orthorhombic Ta<sub>3</sub>B in Pmmn by r2SCAN meta-GGA => heat of formation -0.4 eV atom⁻¹